Tl2TiBr2F4 in I4/mmm; r²SCAN; conduction-band effective mass: 10.00 m_e